CaSn2Sb2 (P2_1/m, monoclinic) was studied in r2SCAN meta-GGA (remark: doubtful), where its mean density of states in a window of roughly ±0.4 eV centred on E_F equals 0.399 states/eV per atom.

Within r2SCAN+D3(BJ)-ATM+SOC, Y2Zr2N3(0 0 1) (C2/m, monoclinic) (film thickness 5.5 Å) (remark: doubtful: it includes the strain energy of another functional's geometry) is found to have a γ_surf of 2.0 J/m².

Within BEEF-vdW, an Ir substitutional on Si (site 1 of 2) in SiO2 (silicon dioxide) (Ibam, orthorhombic) (8.33% Ir doping) is found to have a net magnetic moment of the simulation cell (spin only) of 1.001 μB and a largest atomic spin magnetic moment of 0.625 μB.

Within HSE06 hybrid DFT, La substituting for Ca in Ba3Ca (C2/m) (1 in 8) is found to have an energy of substitution of 0.8 eV.

A Cd substitutional on Ni in FePt2Ni (P4/mmm, tetragonal) (1 out of 8) was studied in r2SCAN meta-GGA, where its lattice parameter along the a axis equals 3.884 Å, its lattice parameter c equals 3.658 Å, its average of the 12 shortest interatomic distances from the doping site equals 2.768 Å and its change in cell volume per atom equals 1.928 %.

Within r2SCAN meta-GGA, Ru2O5 (C2/m, monoclinic) is found to have a min. internuclear distance of 1.831 Å.

A two-dimensional (2D) nanosheet of MoReS4 (C2/m, monoclinic) (1 ML) was studied in r2SCAN+D3(BJ), where its mean density of states in a window of roughly ±0.2 eV centred on E_F equals 0.359 states/eV per atom.

ordered Pb4Se1.5S1.5 (C2/m, monoclinic) was studied in DFT (PBEsol), where its ΔE_f equals -0.3 eV per atom.

IrPt8(1 1 0) (I4/mmm, tetragonal) (film thickness 17.6 Å) was studied in HSE06 hybrid DFT (remark: doubtful: it includes the strain energy of another functional's geometry), where its γ_surf equals 1.9 J/m².

YAgSe2 (P-3m1, trigonal) was studied in optB88-vdW, where its orientationally averaged effective hole mass (harmonic average) equals 0.331 m_0.

Within PET-OMat-S (machine-learned potential), SrAu2SiTe3Se (P1, triclinic) is found to have a bulk elastic modulus of 18 GPa.

Within HSE06 hybrid DFT, Sc4FeGa3(1 1 0) (P4/mmm, tetragonal) (film thickness 4.5 Å) (remark: doubtful: it includes the strain energy of another functional's geometry) is found to have a γ_surf of 1.5 J/m².

Within DFT (PBEsol), Si substituting for Nb in Nb (Im-3m) (1 in 32) is found to have a lattice parameter along the a axis of 3.262 Å, an average of the 8 shortest interatomic distances from the doping site of 2.802 Å and a change in cell volume per atom of -1.028 %.

A Cd substitutional on Al (7-fold site) in LaAl3Ge2 (P6_3/mmc, hexagonal) (1 out of 18) was studied in HSE06 hybrid DFT, where its mean density of states in a window of roughly ±0.4 eV centred on E_F equals 0.374 states/eV per atom.

Within optB88-vdW, Ca2LaAg2Al7 (R-3m) is found to have a mean density of states in a window of roughly ±0.4 eV centred on E_F of 0.415 states/eV per atom.

Ni8P(1 1 0) (I4/mmm, tetragonal) (film thickness 10.3 Å) was studied in HSE06 hybrid DFT (remark: doubtful: the cells may be in different spin or electronic states, so their differences needn't come from the stated change), where its mean density of states in a window of roughly ±0.2 eV centred on E_F equals 0.267 states/eV per atom, its spin polarization near E_F equals 8.19 % and its largest atomic spin magnetic moment equals 0.902 μB.